{"formula": "β-PbF2(111)", "case": "reaction Pb* + 2 F* + 2 pyridine(g) → Pb vacancy + PbF2(py)2(g) (py = pyridine) at a top Pb atom (originally bonded to 7 F), 1.35 nm² cell", "xc": "rev-vdW-DF2//r²SCAN+rVV10", "remark": "not checked against measurements; the vacancy's form may be peculiar to r2SCAN+rVV10", "overall reaction energy per removed atom [eV]": 1.89}
{"formula": "dissociation of adsorbed RuF5 into adsorbed RuF4 and F on Zn-precovered Ru(0001) (15.7 Zn atoms per nm²)", "case": "1.02 nm² cell", "xc": "harmonic transition-state theory on RPBE//rev-vdW-DF2", "remark": "an adsorbed state may be short-lived; it may split as it lands; may be too fast, as any rise to the separated fragments isn't counted", "log10 of the forward rate constant in s⁻¹ at 200 °C": 7.5, "log10 of the forward rate constant in s⁻¹ at 300 °C": 8.2, "log10 of the forward rate constant in s⁻¹ at 400 °C": 8.7}
{"formula": "Ta", "sg": "Im-3m", "case": "randomly placed Br atoms on Ta sites, 6.0 per 100 lattice sites", "xc": "LDA on PBEsol geometries", "g(EF), electronic density of states per atom at the Fermi level [states/(eV atom)]": 1.1}
{"formula": "Mo(PF3)6/t-MoSi2(112) (Si-terminated)", "xc": "detailed balance with unit sticking on optB88-vdW//rev-vdW-DF2", "remark": "the same calculation in rev-vdW-DF2 missed its lab check on binding energies", "log10(kd/s⁻¹) for desorption at 200 °C": 10.6, "log10(kd/s⁻¹) for desorption at 300 °C": 11.7, "log10(kd/s⁻¹) for desorption at 400 °C": 12.5}
{"formula": "amorphous In-Ga-Zn oxide (In:Ga:Zn = 10:1:1)", "case": "In atom (bonded to 5 O; 3.40 Å from the defect) at an O vacancy with one H 2.3 Å away (charge -1; as H on metal; the missing O was bonded to 3 In; the metals nearest to the vacant site are In at 1.5 Å, In at 1.9 Å, In at 2.3 Å, In at 3.1 Å and In at 3.5 Å)", "xc": "r2SCAN", "remark": "not checked against measurements; a learned potential made the glass; it may ionize in a larger cell; metals trap two of the electrons, and in HSE06 such forms are almost never as stable as charge +1; without the cell's charged background, about 0.2 eV higher per unit of positive charge; with the core hole its sign may differ", "ΔEB(In 1s, initial state) with respect to the pristine-film In average [eV]": -0.09, "initial-state contribution to the In 1s binding energy shift, referenced to the same atom with no defect present [eV]": -0.09}
{"formula": "amorphous Ga-Zn oxide (Ga:Zn = 5:1)", "case": "O atom (bonded to 2 Ga and 1 Zn; 2.98 Å from the defect) at interstitial H (charge -1; as a hydroxyl; nearest metals Ga at 2.4 Å, Ga at 2.5 Å, Ga at 2.6 Å, Ga at 3.1 Å and Ga at 3.2 Å)", "xc": "r2SCAN", "remark": "not checked against measurements; a learned potential made the glass; metals trap two of the electrons; includes a lasting rearrangement of the glass; without the cell's charged background, about 0.2 eV higher per unit of positive charge; with the core hole its sign may differ", "ΔEB(O 1s, initial state) with respect to the pristine-film O average [eV]": -0.20, "initial-state contribution to the O 1s binding energy shift, referenced to the same atom with no defect present [eV]": -0.09}
{"formula": "gaseous Hf(NMe2)3(SMe)", "case": "name: tris(dimethylamido)(methanethiolato)hafnium", "xc": "G0W0@ωB97X-D3(BJ)//ωB97X-D3(BJ)", "remark": "not checked against measurements", "ionization energy of occupied level 7, counted from the highest, degenerate levels grouped [eV]": 13.0, "ionization energy of occupied level 8, counted from the highest, degenerate levels grouped [eV]": 13.8, "ionization energy of occupied level 9, counted from the highest, degenerate levels grouped [eV]": 14.4, "ionization energy of occupied level 10, counted from the highest, degenerate levels grouped [eV]": 15.0, "ionization energy of occupied level 11, counted from the highest, degenerate levels grouped [eV]": 15.5, "ionization energy of occupied level 12, counted from the highest, degenerate levels grouped [eV]": 16.0}
{"formula": "Si penetration into Rh(110)", "case": "1.6 Si atoms/nm², from its most stable site on the surface to that 2.15 to 4.3 Å deep", "xc": "RPBE + harmonic transition-state theory on rescaled rev-vdW-DF2 geometries and vibrations", "remark": "not checked against measurements; a whole plane shifted sideways, so it may depend on the slab's size; the saddle leads to a state with a displaced host atom", "log10 of the rate coefficient in 1/s at 200 °C": -25.3, "log10 of the rate coefficient in 1/s at 300 °C": -18.8, "log10 of the rate coefficient in 1/s at 400 °C": -14.2}
{"formula": "bare wurtzite ZnO(10-10)", "case": "N atom (in C2H6N; bonded to 2 C, and to 2 Zn of the surface) of the adsorbed product of the step SiH(NMe2)3 → SiH(NMe2)2* + NMe2*, coverage 0.75 per nm²", "xc": "PBEsol ΔSCF on r²SCAN+rVV10 geometries", "remark": "not checked against measurements; the product may have lower forms", "N 1s CLS (ref.: N bonded to 2 C and Si in SiH(NMe2)3 gas) [eV]": -0.78}
{"formula": "fluorinated monoclinic HfO2(001), with 7.6 bridging F per nm²", "case": "recoil ejection of Hf from the surface, kick 25° from the outward normal at a random open azimuth to the Hf atom, which has 4 Hf-O and 2 Hf-F bonds to the surface and lies 1.13 Å below the highest atom, 1.06 nm² cell at 0 K", "xc": "RPBE on r²SCAN geometries", "remark": "not checked against measurements", "E_removal (neutral Hf to infinite separation, unrelaxed) [eV]": 22.88}
{"formula": "the reaction MoO2(acac)2* → MoO2(CH3C(O)CC(CH3)O)(acac)* + H* on Mo(110) precovered with 14.3 Al per nm²", "case": "1.75 nm² cell, acac: acetylacetonate", "xc": "harmonic transition-state theory on rev-vdW-DF2", "remark": "this method missed its lab check on clean surfaces' barriers; the barrier may be too high, as the path starts above the reactants' lowest state; may be too fast, as any rise to the separated fragments isn't counted", "log10 of the forward rate constant in s⁻¹ at 200 °C": 4.4, "log10 of the forward rate constant in s⁻¹ at 300 °C": 6.0, "log10 of the forward rate constant in s⁻¹ at 400 °C": 7.2, "log10 of the reactive uptake coefficient per gas-surface collision at T = 300 °C": 0.0}
{"formula": "shorted metal-ferroelectric-metal structure of Pca2_1 ZrO2(001) with Ti-terminated TiN(111) as top and bottom electrodes", "case": "8 cation planes thick, rock-salt TiN strained to fit the film, abrupt single-domain model, polarization counted from cubic fluorite, with 1 O added for each outermost cation at its top interface, polarized toward the top interface", "xc": "TASK on r²SCAN+rVV10 geometries", "remark": "not checked against measurements; a band edge is near the Fermi level in r2SCAN+rVV10, so carriers may spill into the film in the reference capacitor; electrons in the film probably pin an interface's barrier in the reference capacitor", "change in electron barrier height at the top interface relative to the stoichiometric interface [eV]": 1.22}
{"formula": "polar orthorhombic HfO2 (space group 29) with cation-site Nd at 6.25% and compensating O vacancies on 1.56% of the O sublattice", "case": "(111) film at -2% biaxial strain, one quasi-random Hf30Nd2O63 cell", "xc": "HSE06 on r²SCAN+rVV10 geometries", "remark": "not checked against measurements; 4f levels left out", "computed band gap (counting any defect levels) [eV]": 5.26}
{"formula": "beta-gallium(III) oxide", "case": "vacancy-zirconium pair (V_Ga–Zr_Ga), on the Ga site with 4 O neighbours at a mean 1.84 Å and the Ga site with 4 O neighbours at a mean 1.84 Å, net spin 2 μB at charge 0 and 1 μB at charge -1", "xc": "r2SCAN", "remark": "it has rearranged away from the named sites; one charge is never the lowest (negative U); the host also self-traps holes; from an extrapolated curve; such barriers missed their lab check, and real ones can be far lower", "classical hole-capture energy barrier from the crossing of the configuration-coordinate curves, initial charge -1 [eV]": 0.00, "Marcus barrier for valence-band hole capture by the -1 charge state [eV]": 0.00}
{"formula": "outward diffusion of O at the Cu(111) surface", "case": "the most weakly bound atom of an adsorbed layer of 5.9 O atoms/nm² (3 per cell), with the others left on the surface, from its most stable site 2.15 to 4.3 Å deep to that up to 2.15 Å deep", "xc": "rev-vdW-DF2", "remark": "not checked against measurements; metastable, as a structure with another adatom moved lies lower; a lower minimum on the inner side makes the barrier from there higher; the saddle leads to a state with another adatom moved", "overall barrier height excluding zero-point energy [eV]": 0.46, "ZPE correction to the activation energy [eV]": 0.01}
{"formula": "wurtzite Al0.67Sc0.33N alloyed with Mg and Si at 2.08% and 2.08% of the cation sites, respectively", "case": "stress-free, one quasi-random Al30Sc16SiMgN48 cell", "xc": "PBEsol", "remark": "not checked against measurements", "lattice constant a [Å]": 3.268, "cell parameter c [Å]": 4.983}